DFT results

- yttrium dodecaboride (YB12) in #225, geometry optimized at the r²SCAN level: DFT-r2SCAN Fermi velocity averaged over the Fermi surface 10.9 ×10⁵ m/s
- Pd3TlH in Pm-3m, r2SCAN structure: DFT-r2SCAN Fermi velocity averaged over the Fermi surface 7.33 ×10⁵ m/s
- L10 TiGa, geometry optimized at the r²SCAN level: DFT-HSE06 Fermi velocity averaged over the Fermi surface 6.41 ×10⁵ m/s
- SrHg2In2 in #139, geometry optimized at the r²SCAN level: DFT-PBEsol Fermi velocity averaged over the Fermi surface 9.50 ×10⁵ m/s
- rocksalt lanthanum monotelluride in #225, geometry optimized at the r²SCAN level: DFT-HSE06 (remark: without dispersion, so weakly bound layers or chains may lie too far apart) Fermi velocity averaged over the Fermi surface 8.90 ×10⁵ m/s
- Heusler Ni2NbGa in #225, geometry optimized at the r²SCAN level: LAK (remark: the lattice has imaginary phonons at 295 K in one or more functionals) Fermi velocity averaged over the Fermi surface 3.96 ×10⁵ m/s
- CaIr2Ge2 in #139, geometry optimized at the r²SCAN level: DFT-r2SCAN Fermi velocity averaged over the Fermi surface 7.35 ×10⁵ m/s
- caesium graphite (CsC8) in #191, geometry optimized at the r²SCAN level: DFT-PBEsol Fermi velocity averaged over the Fermi surface 6.47 ×10⁵ m/s
- La3Pd4 in #148, geometry optimized at the r²SCAN level: LAK Fermi velocity averaged over the Fermi surface 3.25 ×10⁵ m/s
- L12 YPt3 in Pm-3m, r2SCAN structure: DFT-PBEsol Fermi velocity averaged over the Fermi surface 5.17 ×10⁵ m/s
- YPt2Si2 in #139, geometry optimized at the r²SCAN level: DFT-HSE06 Fermi velocity averaged over the Fermi surface 7.00 ×10⁵ m/s
- La3Sn7 in #65, at the r2SCAN equilibrium geometry, lattice constants ordered a < c < b: DFT-r2SCAN Fermi velocity averaged over the Fermi surface 6.11 ×10⁵ m/s
- Mo3CoB3 in Cmcm, r2SCAN structure, axes a < b < c: DFT-r2SCAN Fermi velocity averaged over the Fermi surface 3.15 ×10⁵ m/s
- VCoB3 in Cmcm, r2SCAN structure, axes c < a < b: DFT-PBEsol Fermi velocity averaged over the Fermi surface 3.49 ×10⁵ m/s
- LaNiAsO in #129, geometry optimized at the r²SCAN level: DFT-r2SCAN Fermi velocity averaged over the Fermi surface 5.16 ×10⁵ m/s
- Rh3Te2 in #63, at the r2SCAN equilibrium geometry, lattice constants ordered a < c < b: r²SCAN + SOC Fermi velocity averaged over the Fermi surface 4.38 ×10⁵ m/s
- ThCr2Si2-type BaRu2As2 in I4/mmm, r2SCAN structure: DFT-PBEsol Fermi velocity averaged over the Fermi surface 4.67 ×10⁵ m/s
- B19 MoIr in #51, r²SCAN meta-GGA geometry, axes labelled c, a, b from longest to shortest: LAK Fermi velocity averaged over the Fermi surface 6.79 ×10⁵ m/s
- In3S4 in #227, geometry optimized at the r²SCAN level: r²SCAN + SOC Fermi velocity averaged over the Fermi surface 6.10 ×10⁵ m/s
- cubic tin monophosphide, geometry optimized at the r²SCAN level: r²SCAN + SOC Fermi velocity averaged over the Fermi surface 14.5 ×10⁵ m/s
- AgCdSb in #216, geometry optimized at the r²SCAN level: r²SCAN + SOC (remark: without dispersion, so weakly bound layers or chains may lie too far apart) Fermi velocity averaged over the Fermi surface 8.79 ×10⁵ m/s
- BaAg in #62, r2SCAN-relaxed structure, b < c < a: r²SCAN + SOC Fermi velocity averaged over the Fermi surface 3.85 ×10⁵ m/s
- LaRh3Ga2 in #191, geometry optimized at the r²SCAN level: DFT-HSE06 Fermi velocity averaged over the Fermi surface 7.86 ×10⁵ m/s
- TaCoSi in #62, r²SCAN meta-GGA geometry, axes labelled c, a, b from longest to shortest: LAK Fermi velocity averaged over the Fermi surface 2.56 ×10⁵ m/s